Computed values

wadsleyite (magnesium orthosilicate) in Imma, Fe replacing Mg (Fe$_{Mg}$) (site 2 of 3), 1/16 substitution / PBEsol / total magnetization of the cell: 4 μ_B / highest spin moment of any atom: 3.377 μ_B